Calculated properties

C8H7BrO2Ru (P-1); r2SCAN+rVV10; Ru-site Vzz: 10.7 ×10²¹ V/m²; EFG asymmetry parameter η at the Ru site: 0.67; absolute value of the nuclear quadrupole coupling constant of ruthenium: 119 MHz; highest pure quadrupole resonance frequency of ruthenium: 33.2 MHz; Br-site Vzz: 43.8 ×10²¹ V/m²; EFG asymmetry parameter η at the Br site: 0.04
Hf4CuGe4 (C2/m); r2SCAN; Cu-site Vzz: -2.94 ×10²¹ V/m²; EFG asymmetry parameter η at the Cu site: 0.29; absolute value of the nuclear quadrupole coupling constant of copper: 15.6 MHz; highest pure quadrupole resonance frequency of copper: 7.92 MHz
tetragonal InMoTi2 (P4/mmm); r2SCAN; Ti-site Vzz: 0.65 ×10²¹ V/m²; EFG asymmetry parameter η at the Ti site: 0.00; absolute value of the nuclear quadrupole coupling constant of titanium: 3.88 MHz; highest pure quadrupole resonance frequency of titanium: 0.831 MHz; Mo-site Vzz: 10.7 ×10²¹ V/m²; EFG asymmetry parameter η at the Mo site: 0.00
monoclinic FeCaBaF7 (P21/c); r2SCAN+U; Ba-site Vzz: 6.63 ×10²¹ V/m²; EFG asymmetry parameter η at the Ba site: 0.48; absolute value of the nuclear quadrupole coupling constant of barium: 37.9 MHz; highest pure quadrupole resonance frequency of barium: 19.6 MHz; Ca-site Vzz: 2.51 ×10²¹ V/m²; EFG asymmetry parameter η at the Ca site: 0.43
rhombohedral La8Sb4AsTe3 (R-3m); r2SCAN+rVV10; As-site Vzz: -1.05 ×10²¹ V/m²; EFG asymmetry parameter η at the As site: 0.00; absolute value of the nuclear quadrupole coupling constant of arsenic: 7.90 MHz; highest pure quadrupole resonance frequency of arsenic: 3.95 MHz; Te-site Vzz: -2.02 ×10²¹ V/m²; EFG asymmetry parameter η at the Te site: 0.47
hexagonal Ni6HfSi4 (P-6m2); r2SCAN; Hf-site Vzz: -13.8 ×10²¹ V/m²; EFG asymmetry parameter η at the Hf site: 0.00; absolute value of the nuclear quadrupole coupling constant of hafnium: 1125 MHz; highest pure quadrupole resonance frequency of hafnium: 241 MHz
cubic Co6Nb2B (Fm-3m); r2SCAN; Nb-site Vzz: 1.17 ×10²¹ V/m²; EFG asymmetry parameter η at the Nb site: 0.00; absolute value of the nuclear quadrupole coupling constant of niobium: 9.04 MHz; highest pure quadrupole resonance frequency of niobium: 1.51 MHz; Co-site Vzz: 1.56 ×10²¹ V/m²; EFG asymmetry parameter η at the Co site: 0.98
rhombohedral PtNiBa2 (R3m); r2SCAN+rVV10; Ni-site Vzz: -1.06 ×10²¹ V/m²; EFG asymmetry parameter η at the Ni site: 0.00; absolute value of the nuclear quadrupole coupling constant of nickel: 4.13 MHz; highest pure quadrupole resonance frequency of nickel: 2.07 MHz
SrAg3O4 (Pm-3n); r2SCAN; Ag-site Vzz: 10.8 ×10²¹ V/m²; EFG asymmetry parameter η at the Ag site: 0.00; Sr-site Vzz: 0.00 ×10²¹ V/m²; O-site Vzz: -12.9 ×10²¹ V/m²; EFG asymmetry parameter η at the O site: 0.00; absolute value of the nuclear quadrupole coupling constant of oxygen: 8.01 MHz
orthorhombic BiLi4Rb2Sb (Pmm2); r2SCAN+rVV10; Bi-site Vzz: 18.5 ×10²¹ V/m²; EFG asymmetry parameter η at the Bi site: 0.56; absolute value of the nuclear quadrupole coupling constant of bismuth: 188 MHz; highest pure quadrupole resonance frequency of bismuth: 30.6 MHz; Sb-site Vzz: 7.24 ×10²¹ V/m²; EFG asymmetry parameter η at the Sb site: 0.34
trigonal PuBrCl (P3m1); r2SCAN+rVV10; Br-site Vzz: 3.70 ×10²¹ V/m²; EFG asymmetry parameter η at the Br site: 0.00; absolute value of the nuclear quadrupole coupling constant of bromine: 27.6 MHz; highest pure quadrupole resonance frequency of bromine: 13.8 MHz; Cl-site Vzz: 0.41 ×10²¹ V/m²; EFG asymmetry parameter η at the Cl site: 0.00
BaCu2GeS4 (I-42m); r2SCAN; Ba-site Vzz: 2.12 ×10²¹ V/m²; EFG asymmetry parameter η at the Ba site: 0.00; absolute value of the nuclear quadrupole coupling constant of barium: 12.1 MHz; highest pure quadrupole resonance frequency of barium: 6.04 MHz; Cu-site Vzz: 5.02 ×10²¹ V/m²; EFG asymmetry parameter η at the Cu site: 0.00
triclinic CdBi6S8I4 (P-1); r2SCAN+rVV10; Cd-site Vzz: -3.40 ×10²¹ V/m²; EFG asymmetry parameter η at the Cd site: 0.10
monoclinic Fe2CoSr3O9 (C2/m); r2SCAN+U; Co-site Vzz: 8.90 ×10²¹ V/m²; EFG asymmetry parameter η at the Co site: 0.05; absolute value of the nuclear quadrupole coupling constant of cobalt: 90.4 MHz; highest pure quadrupole resonance frequency of cobalt: 19.4 MHz; Fe-site Vzz: 2.53 ×10²¹ V/m²; EFG asymmetry parameter η at the Fe site: 0.00
orthorhombic AlFe6Si5 (Immm); r2SCAN; Al-site Vzz: 0.09 ×10²¹ V/m²; EFG asymmetry parameter η at the Al site: 0.37; absolute value of the nuclear quadrupole coupling constant of aluminum: 0.336 MHz; highest pure quadrupole resonance frequency of aluminum: 0.098 MHz
La2VN3 (Immm); r2SCAN; La-site Vzz: -1.19 ×10²¹ V/m²; EFG asymmetry parameter η at the La site: 0.21; absolute value of the nuclear quadrupole coupling constant of lanthanum: 5.94 MHz; highest pure quadrupole resonance frequency of lanthanum: 1.27 MHz; V-site Vzz: 11.9 ×10²¹ V/m²; EFG asymmetry parameter η at the V site: 0.07